| crystal | symmetry | system | method | result |
|---|---|---|---|---|
| MnAu2Ag6 | C2/m | (001) surface, 12.1 Å film | r2SCAN | density of states within about 0.2 eV of the Fermi level 0.283 states/eV per atom; largest spin moment on one atom 4.434 μB |
| orthorhombic Ni2Sc2Si | Immm, No. 71 | (100)-oriented surface, 5.8 Å thick layer | SOGGA | density of states within about 0.2 eV of the Fermi level 0.822 states/eV per atom |